{"formula": "•Si≡Si3 defect near the Si2N2O/Si(001) interface", "case": "1.0 Å into the Si from interface 2, total charge +1, reaction: Si-H → bare Si + H in a nearby bond", "xc": "HISS", "remark": "one path at one site in one model; the same calculation in HSE06 missed its lab check", "energy of the transition state relative to the neutral passivated site alone and a hole at the valence edge of Si [eV]": 2.09}
{"formula": "near-interface Si dangling-bond defect backed by one Si and two O in SiO2 on Si(110)", "case": "1.4 Å into the amorphous SiO2 from interface 1, total charge +1, reaction: Si-H → bare Si + H in a nearby bond", "xc": "r2SCAN meta-GGA", "remark": "one path at one site in one model; the same calculation in HSE06 missed its lab check", "energy of the transition state relative to the neutral passivated site alone and a hole at the valence edge of Si [eV]": 2.90, "energy of the final state relative to the neutral passivated site alone and a hole at the valence edge of Si [eV]": 2.39}